DFT results

DFT (PBEsol) gives Nb-site Ca in α-Pd₃Nb (1 out of 9) a ΔE_sub of -0.05 eV. r²SCAN+D3(BJ) gives Pt-site Bi in 1T-platinum(IV) selenide (space group P3̄m1, trigonal) (1 out of 9) a lattice parameter along the a axis of 3.737 angstrom, a unit-cell parameter c of 5.567 angstrom, a doped-site bond distance d_avg, averaged over the 6 nearest neighbours of 2.776 angstrom and a per-atom volume change ΔV/V0 of 6.192 %. DFT-LDA gives In-site Mn in InGeI₃ (space group Cmcm, orthorhombic) (1 out of 6) (remark: doubtful: the moment doesn't fit the electron count, so bands are partly filled on this k-mesh) a total spin moment per cell of 4.726 μ_B and a largest local magnetic moment (spin contribution) of 4.415 μ_B. r²SCAN+SOC gives a neutral Sr-site vacancy in Pd₃CaSr₂Sb₄ (space group P4̄m2, tetragonal) (30 atoms/cell) a density of states within about 0.4 eV of the Fermi energy of 0.411 states/eV per atom. r2SCAN meta-GGA predicts that a neutral Zn-site vacancy in Ga₆Zn₂Ba (space group P4/mmm, tetragonal) (36 atoms/cell) has a density of states within about 0.4 eV of the Fermi energy of 0.348 states/eV per atom. PBEsol+DMFT predicts that Ag₃Ti₂ (space group P4/nmm, tetragonal) has a largest local d moment surviving at long times in the paramagnet of 0.627 μ_B, a largest unscreened (instantaneous) d-shell local moment of 1.783 μ_B and a quasiparticle mass enhancement factor m*/mb of 1.636. DFT (PBEsol) predicts that the (100) surface of K2HgGeSe4 (space group I-42m) (7.9 Å film) has an electron affinity (EA) of 3.69 eV. r²SCAN+SOC predicts that Si-site Ge in Ni₆BSi₂ (space group P31m, trigonal) (1 out of 6) has a density of states within about 0.4 eV of the Fermi energy of 0.469 states/eV per atom. r²SCAN+D3(BJ)-ATM+SOC predicts that the (100) surface of GaInNa₂Se₄ (space group I4̄, tetragonal) (10.1 Å thick) (remark: doubtful: it includes the strain energy of another functional's geometry) has a surface energy σ of 0.54 J/m^2. r2SCAN meta-GGA gives a neutral Ta-site vacancy (next to 6 Ir, 5 Si, 2 Ta and 2 Zr) in Ir₄Ta₃ZrSi₄ (space group Pm, monoclinic) (24-atom simulation cell, with respect to the elemental phases) a formation energy E_f of 3.00 eV. r²SCAN+SOC predicts that a neutral native S interstitial in CdCu₂GeS₂Te₂ (space group Fmm2, orthorhombic) (32-atom simulation cell, with respect to the elemental phases) (remark: doubtful: it includes the strain energy of another functional's geometry) has a formation energy E_f of 1.24 eV. MVS predicts that La2Cu3Ga4Al (space group P-4m2) has a density of states within about 0.4 eV of the Fermi energy of 0.430 states/eV per atom.